DFT results

CeNbN3 [P21/m] | r2SCAN shifted to the HSE06 gap | theoretical blueshift of the absorption onset from the bandgap 0.10 eV | threshold energy for direct absorption of 10 per micrometer 2.32 eV | optical absorption coefficient for vertical transitions at a wavelength of 589 nm 0.00 per μm | ideal solar cell efficiency for a 0.5 μm thick absorber with direct absorption only 18.1 %
RbAg₂F₅ [C2/c] | r2SCAN shifted to the HSE06 gap | theoretical blueshift of the absorption onset from the bandgap 0.00 eV | threshold energy for direct absorption of 10 per micrometer 2.54 eV | optical absorption coefficient for vertical transitions at a wavelength of 589 nm 0.00 per μm | ideal solar cell efficiency for a 0.5 μm thick absorber with direct absorption only 11.8 %
RbAlTe₂ [I4/mcm] | r2SCAN+rVV10 shifted to the HSE06 gap | theoretical blueshift of the absorption onset from the bandgap 0.79 eV | threshold energy for direct absorption of 10 per micrometer 3.65 eV | optical absorption coefficient for vertical transitions at a wavelength of 589 nm 0.00 per μm | ideal solar cell efficiency for a 0.5 μm thick absorber with direct absorption only 1.6 %
Ba₃SnNb₂O₉ [P3̄m1] | r2SCAN shifted to the HSE06 gap | theoretical blueshift of the absorption onset from the bandgap 0.11 eV | threshold energy for direct absorption of 10 per micrometer 2.67 eV | optical absorption coefficient for vertical transitions at a wavelength of 589 nm 0.65 per μm | ideal solar cell efficiency for a 0.5 μm thick absorber with direct absorption only 18.1 %
Cs₂LiRuH₆ [P3̄m1] | r2SCAN shifted to the HSE06 gap | theoretical blueshift of the absorption onset from the bandgap 0.20 eV | threshold energy for direct absorption of 10 per micrometer 6.01 eV | optical absorption coefficient for vertical transitions at a wavelength of 589 nm 0.00 per μm | ideal solar cell efficiency for a 0.5 μm thick absorber with direct absorption only 3.4 %
LiPm2IrO6 [P21/c] | r2SCAN shifted to the HSE06 gap (remark: 4f levels left out) | theoretical blueshift of the absorption onset from the bandgap 0.07 eV | threshold energy for direct absorption of 10 per micrometer 1.67 eV | optical absorption coefficient for vertical transitions at a wavelength of 589 nm 17 per μm | ideal solar cell efficiency for a 0.5 μm thick absorber with direct absorption only 27.2 %
Ba₆Mo₃O₁₄ [P3] | r2SCAN+U shifted to the HSE06 gap | theoretical blueshift of the absorption onset from the bandgap 0.03 eV | threshold energy for direct absorption of 10 per micrometer 4.25 eV | optical absorption coefficient for vertical transitions at a wavelength of 589 nm 0.00 per μm | ideal solar cell efficiency for a 0.5 μm thick absorber with direct absorption only 12.2 %
ordered Cd₀.₅Zn₀.₅O [I4̄2d] | r2SCAN shifted to the HSE06 gap | theoretical blueshift of the absorption onset from the bandgap 0.02 eV | threshold energy for direct absorption of 10 per micrometer 1.95 eV | optical absorption coefficient for vertical transitions at a wavelength of 589 nm 11 per μm | ideal solar cell efficiency for a 0.5 μm thick absorber with direct absorption only 32.0 %
BaYCuCoO₅ [P4mm] | r2SCAN+U shifted to the HSE06 gap | theoretical blueshift of the absorption onset from the bandgap 0.18 eV | threshold energy for direct absorption of 10 per micrometer 2.70 eV | optical absorption coefficient for vertical transitions at a wavelength of 589 nm 0.00 per μm | ideal solar cell efficiency for a 0.5 μm thick absorber with direct absorption only 8.9 %
tantalum trisulfide (TaS₃) [P2₁/m] | r2SCAN+rVV10 shifted to the HSE06 gap | theoretical blueshift of the absorption onset from the bandgap 0.40 eV | threshold energy for direct absorption of 10 per micrometer 1.78 eV | optical absorption coefficient for vertical transitions at a wavelength of 589 nm 17 per μm | ideal solar cell efficiency for a 0.5 μm thick absorber with direct absorption only 10.9 %
Rb₂MnI₂Cl₄ [I4/mmm] | r2SCAN+U+rVV10 shifted to the HSE06 gap | theoretical blueshift of the absorption onset from the bandgap 0.67 eV | threshold energy for direct absorption of 10 per micrometer 1.85 eV | optical absorption coefficient for vertical transitions at a wavelength of 589 nm 43 per μm | ideal solar cell efficiency for a 0.5 μm thick absorber with direct absorption only 12.3 %
FrAs₂ [C2/m] | r2SCAN+rVV10 shifted to the HSE06 gap | theoretical blueshift of the absorption onset from the bandgap 0.51 eV | threshold energy for direct absorption of 10 per micrometer 2.25 eV | optical absorption coefficient for vertical transitions at a wavelength of 589 nm 7.4 per μm | ideal solar cell efficiency for a 0.5 μm thick absorber with direct absorption only 18.7 %
KMn₃FeO₈ [Cm] | r2SCAN+U shifted to the HSE06 gap | theoretical blueshift of the absorption onset from the bandgap 0.26 eV | threshold energy for direct absorption of 10 per micrometer 3.36 eV | optical absorption coefficient for vertical transitions at a wavelength of 589 nm 0.00 per μm | ideal solar cell efficiency for a 0.5 μm thick absorber with direct absorption only 5.2 %
Li₂SrSiTe₄ [I4̄2m] | r2SCAN+rVV10 shifted to the HSE06 gap | theoretical blueshift of the absorption onset from the bandgap 1.36 eV | threshold energy for direct absorption of 10 per micrometer 3.27 eV | optical absorption coefficient for vertical transitions at a wavelength of 589 nm 0.27 per μm | ideal solar cell efficiency for a 0.5 μm thick absorber with direct absorption only 7.3 %
C₁₉H₁₀O₃ [P1̄] | r2SCAN+rVV10 shifted to the HSE06 gap | theoretical blueshift of the absorption onset from the bandgap 0.33 eV | threshold energy for direct absorption of 10 per micrometer 2.96 eV | optical absorption coefficient for vertical transitions at a wavelength of 589 nm 0.00 per μm | ideal solar cell efficiency for a 0.5 μm thick absorber with direct absorption only 7.4 %
CaSc₂S₄ [Cmcm] | r2SCAN shifted to the HSE06 gap | theoretical blueshift of the absorption onset from the bandgap 0.71 eV | threshold energy for direct absorption of 10 per micrometer 3.33 eV | optical absorption coefficient for vertical transitions at a wavelength of 589 nm 0.00 per μm | ideal solar cell efficiency for a 0.5 μm thick absorber with direct absorption only 9.1 %